DFT results

| formula | space group | case | theory | result |
|---|---|---|---|---|
| trigonal TiSi2C3 | No. 156 | - | HSE06 | computed E_g^dir 2.062 eV |
| orthorhombic SrLaAuSTe2 | No. 63 | biaxial ε_∥ = -0.8%, (001) plane | HISS | computed E_g^dir 1.724 eV |
| monoclinic Al3GaS4Se2 | No. 8 | - | HSE06 | computed E_g^dir 3.680 eV |
| GePbN2O | Cm | - | LAK | computed E_g^dir 1.182 eV |
| cubic Zn6ZrO8 | No. 225 | - | B1WC | computed E_g^dir 2.641 eV |
| BaSrAl2Ga2O8 | P-3 | +1% biaxial strain in the (0001) plane | r²SCAN+SOC | computed E_g^dir 4.240 eV |
| orthorhombic Sc2In3AlN6 | No. 65 | lattice parameters set to Sc2Ga3AlN6 values | HSE06 | computed E_g^dir 3.827 eV |
| parascandolaite (potassium magnesium fluoride) | - | [001]–[110] shear strain: +1.12% | HSE06 | computed E_g^dir 9.742 eV; strain energy 0.241 meV atom⁻¹; shear stress σ_s 0.550 GPa |